Simulation summary

Q: What does r2SCAN+U+rVV10 give for the (100) surface of Mn(H2PO4)2 (space group C2/c)?
A: The specific surface energy is 0.17 J m⁻².

Q: What does r²SCAN give for a (20-1)-oriented surface of Cu2HgSnSeS3 (space group Cm, #8)?
A: The specific surface energy is 0.42 J m⁻².

Q: What does r²SCAN give for a (11-1)-oriented surface of LiCaLu31O46 (space group P1, #1) (remark: may be polar)?
A: The specific surface energy is 1.08 J m⁻².

Task: estimate the GGA-PBEsol result for cubic perovskite KZnF3.
Answer: theoretical density 4.03 g cm⁻³
In experiments on it, the density is 4.024 g/cm³ (cubic perovskite, 295 K, X-ray density).

Task: estimate the r2SCAN+U+rVV10 result for a (100)-oriented surface of Tl2Ti5O11 (space group C2/m, #12).
Answer: E_vac − E_VBM 5.89 eV

Q: What does HSE give for Sc3Au3Sb4 (space group I-43d, #220)?
A: The theoretical E_g is 0.82 eV.

Task: estimate the r²SCAN result for LaMgZnTaO6 (space group P42/n, #86).
Answer: modulus of rigidity (G) 88 GPa and Young's modulus (Y) 224 GPa

Task: estimate the HSE result for SrHfSiO5 (space group C2/c, #15).
Answer: theoretical smallest direct gap 6.52 eV

Task: estimate the r²SCAN result for Vac_Cu⁰ in Cu2GeSe2S (space group Imm2, #44).
Answer: vacancy-induced change in total magnetic moment 0.00 μB

Task: estimate the r2SCAN+U+rVV10 result for NiMo2O7 (space group P-1, #2).
Answer: largest atom-resolved magnetic moment 1.67 μB, magnetic polarization J 0.00 T and FM stabilisation energy against the most favourable competing order -1.6 meV per magnetic atom

Task: estimate the r²SCAN result for Ba4ZnO5 (space group Imm2, #44).
Answer: formation energy with respect to competing phases 81 meV atom⁻¹

Q: What does RPBE give for a (001)-oriented surface of Co4GeB (space group Pnma, #62)?
A: The energy of nitrogen adsorption with the revised Perdew–Burke–Ernzerhof (RPBE) functional is -0.25 eV.

Task: estimate the r2SCAN+rVV10, harmonic result for PtSeCl (space group Pmmn, #59).
Answer: softest optical mode frequency at the Γ point (r2SCAN, negative for an unstable mode) 72 cm-1, highest Γ-point phonon frequency without LO-TO splitting (r2SCAN) 278 cm-1, softest cell-doubling zone-boundary phonon in r2SCAN (imaginary frequencies given as negative) -62 cm-1, largest-magnitude imaginary frequency in the r2SCAN phonon spectrum (shown as negative, 0 if none) -62 cm-1 and maximum phonon energy ħω_max (r²SCAN) 281 cm-1

Q: What does r²SCAN give for MnFe6Al3 (space group P21/m, #11)?
A: The net magnetization is 1.78 Bohr magnetons per atom.

Q: What does HSE give for alpha-La2W2O9?
A: The net magnetization is 0.00 Bohr magnetons per atom.

Q: What does r²SCAN give for Mg2CrVN4 (space group P2/m, #10)?
A: The V/N is 9.2 Å³ per atom.

Q: What does HSE give for ZnAl2GeAs4 (space group P-42m, #111)?
A: The theoretical smallest direct gap is 0.82 eV and the theoretical E_g (with SOC) is 0.35 eV.

Q: What does r2SCAN+rVV10 give for MgZnSbN3 (space group Cmc21)?
A: The theoretical density is 5.36 g cm⁻³ and the cohesive energy of the solid is 3.72 eV per atom.

Q: What does r2SCAN+rVV10 give for a (10-1)-oriented surface of K2PbSnIBrCl4 (space group P-1, #2)?
A: The specific surface energy is 0.25 J m⁻².

Q: What does r2SCAN+D4 give for CuTe2 (space group R-3m, #166)?
A: The V/N is 25.4 Å³ per atom.

Q: What does r2SCAN+rVV10 give for LiZnGaSi3S3 (space group P2/m, #10)?
A: The net magnetization is 0.00 Bohr magnetons per atom.

Q: What does r²SCAN give for LuTiO3 perovskite?
A: The theoretical density is 8.03 g cm⁻³, the formation energy with respect to competing phases is 24 meV atom⁻¹ and the cohesive energy of the solid is 6.97 eV per atom.

Q: What does r2SCAN+D4 give for the (113) surface of LaBiSe3 (space group P21/m)?
A: The specific surface energy is 0.45 J m⁻².

Task: estimate the r2SCAN+rVV10 result for NbSe2 (space group P-62c).
Answer: theoretical density 5.94 g cm⁻³, formation energy with respect to competing phases 16 meV atom⁻¹, cohesive energy of the solid 5.05 eV per atom and DOS(E_F) 0.38 per eV per atom
When NbSe2 (P63/mmc) is measured, the density is 6.25 g/cm³.

Q: What does learned potential, on a structure that it relaxed and DFT didn't give for the (001) surface of Hf3Os2Au2 (space group I4/mmm) (slab: large)?
A: The adsorption energy of CO predicted by a machine-learned interatomic potential on its own optimized structure, with no DFT optimization is -0.31 eV.

Task: estimate the r2SCAN+U result for MgTi2O4 (space group I41/a, #88).
Answer: bulk modulus B_0 163 GPa

Q: What does r²SCAN give for a (0001)-oriented surface of ZnGe2Te (space group P-3m1, #164)?
A: The E_vac − E_F is 5.77 eV.

Task: estimate the r²SCAN result for a (10-1)-oriented surface of CrRuB8 (space group P21/c, #14) (slab: large).
Answer: H2O adsorption energy (r2SCAN) -0.54 eV

Q: What does r²SCAN give for LaNiAl (space group Pnma, #62)?
A: The modulus of rigidity (G) is 31 GPa and the Young's modulus (Y) is 82 GPa.

Task: estimate the RPBE result for ordered FeGa2.5Al0.5 (space group C2/m, #12).
Answer: energy of carbon adsorption with the revised Perdew–Burke–Ernzerhof (RPBE) functional 1.74 eV

Q: What does r2SCAN+U give for Li2ZnFe2(AsO3)2(OH)2 (space group C2/m, #12)?
A: The theoretical density is 3.82 g cm⁻³.

Task: estimate the HSE result for BaSc2Te4 (space group Cmcm).
Answer: theoretical smallest direct gap 1.30 eV